Calculated properties

the gas-phase dissociative ionization e⁻ + Zr(OH)2 → Zr(OH) + OH⁺ + 2 e⁻; CCSD(T)//ωB97X-D3(BJ) (remark: not checked against measurements; a ground state's spin is unsure); thermochemical onset at 0 K: 18.24 eV
dissociative attachment of a free electron to SiH3(NCO) (gas phase, products SiH2(NCO)⁻ and H); r2SCAN-D4//ωB97X-D3(BJ) (remark: not checked against measurements); thermochemical onset at 0 K: 2.00 eV
the gas-phase dissociative electron attachment e⁻ + Ti(SH) → Ti + SH⁻; r2SCAN-D4//ωB97X-D3(BJ) (remark: not checked against measurements; a ground state's spin is unsure); thermochemical onset at 0 K: 1.70 eV
gas-phase dissociative electron attachment e⁻ + borazine → H5B3N3 (SMILES [B]1NBNBN1) + H⁻; B2GP-PLYP-D3(BJ)//ωB97X-D3(BJ) (remark: not checked against measurements); thermochemical onset at 0 K: 4.02 eV